## La₄SSe₂Si in P2/m
r2SCAN+rVV10 results
product of resistivity and electron mean free path along the least favourable axis: 24.6 ×10⁻¹⁶ Ω m²

## scandium nickel germanide (Sc₃Ni₁₁Ge₄) in P6₃/mmc
DFT-r2SCAN results
product of resistivity and electron mean free path along the least favourable axis: 24.5 ×10⁻¹⁶ Ω m²

## yttrium iron carbide (Y₂Fe₁₇C₂) in C2/m
DFT-r2SCAN results
product of resistivity and electron mean free path along the least favourable axis: 30.1 ×10⁻¹⁶ Ω m²
degree of transport spin polarisation: 66 %

## intermetallic Ba₄RhBi in C2/c
DFT-r2SCAN results
product of resistivity and electron mean free path along the least favourable axis: 85.2 ×10⁻¹⁶ Ω m²
degree of transport spin polarisation: -23 %

## intermetallic MnCoAl₂ in P4/mmm
DFT-r2SCAN results
product of resistivity and electron mean free path along the least favourable axis: 17.7 ×10⁻¹⁶ Ω m²
degree of transport spin polarisation: 27 %

## La5Ru2In in I4/mcm
DFT-r2SCAN results
product of resistivity and electron mean free path along the least favourable axis: 36.4 ×10⁻¹⁶ Ω m²

## intermetallic Sc₄Mg₃Zn in P4/mmm
DFT-r2SCAN results
product of resistivity and electron mean free path along the least favourable axis: 28.1 ×10⁻¹⁶ Ω m²

## barium yttrium palladium oxide (Ba₃YPd₂O₉) in P-3m1
DFT-r2SCAN results
product of resistivity and electron mean free path along the least favourable axis: 53.6 ×10⁻¹⁶ Ω m²
degree of transport spin polarisation: -100 %